According to DFT (r2SCAN), tetragonal Ge1 Li1 Sc1 in P4/nmm, tetragonal has an energy difference (half-Heusler minus reference structure) of 84 meV/atom.
At the DFT (r2SCAN) level, tetragonal Li1 Sb1 Sc1 in P4/nmm, tetragonal shows an energy difference (half-Heusler minus reference structure) of 163 meV/atom.
According to DFT (r2SCAN), tetragonal Ge1 Pd1 Pt1 in P4/nmm, tetragonal has an energy difference (half-Heusler minus reference structure) of 17 meV/atom.
According to DFT (r2SCAN), LiZrAs in P4/nmm has an energy difference (half-Heusler minus reference structure) of 352 meV/atom.
At the DFT (r2SCAN) level, tetragonal Ga1 Li1 Zr1 in P4/nmm, tetragonal shows an energy difference (half-Heusler minus reference structure) of 289 meV/atom.